Calculated properties

bare NiSi(010), in the setting Pnma, whose b is the shortest axis, Ni atom (bonded to 4 C, and to Si and 2 Ni of the surface) of intact adsorbed Ni(CO)4, coverage 0.89 per nm² | r2SCAN ΔSCF on r2SCAN+rVV10 geometries (remark: not checked against measurements; the thin slab distorts; the surface is metastable, as it has a lower form; partly dissociated, with a bond stretched by over 18%; at best metastable, as a reacted form is lower; less sure for a transition metal in a compound) | Ni 2p3/2 BE shift from Ni with 4 bonded C neighbors in Ni(CO)$_4$ vapor (WF of the adsorbate-free surface added): -3.04 eV | nickel 2p3/2 chemical shift (initial-state part, relative to nickel bonded to 4 C in Ni(CO)$_4$ vapour, after adding the work function of the surface without adsorbates): -0.56 eV | final-state (FS) term of the Ni 2p3/2 CLS (ref. Ni bound to 4 C in Ni(CO)$_4$ gas, adsorbate-free surface WF added): -2.48 eV